monoclinic Rb₃HoSc₂Te₆ [C2/m] / r2SCAN+rVV10 shifted to the HSE06 gap / n(0) 2.55 / ε∞ 6.51 / refractive index n (λ = 589 nm) 2.94 / zero-frequency electronic birefringence Δn(0) 0.198 / Δn at 589 nm 0.429 / direct absorption onset at α = 1 μm⁻¹ 2.41 eV
Ce2InGe2 [P4/mbm] / r2SCAN / worst-axis resistivity scaling figure of merit ρ0 × λ 63.3 ×10⁻¹⁶ Ω m²
cubic Y₃Mg₃C [Fd-3m] / r2SCAN / C11 115 GPa / C12 34.5 GPa / C44 31.4 GPa
tetragonal CaTaNbIr₂ [I-4m2] / r2SCAN / N(EF) 0.55 per eV per atom